{"formula": "Y2Rh2Sn", "sg": "C2/c, monoclinic", "xc": "r2SCAN", "real permittivity ε′ at 633 nm": 0.16, "imaginary part of the dielectric constant at a wavelength of 633 nm": 18}
{"formula": "MgZn5Ga8", "sg": "I-4", "xc": "r2SCAN", "real permittivity ε′ at 633 nm": -29, "imaginary part of the dielectric constant at a wavelength of 633 nm": 50}